DFT results

1. CrN2Ti (P4/mmm), in the CrZrN2 lattice: DFT (LDA) magnetic moment 0.69 μB per atom
2. anti-K2NiF4-type As2Ca4O: DFT (LDA) bulk modulus 65 GPa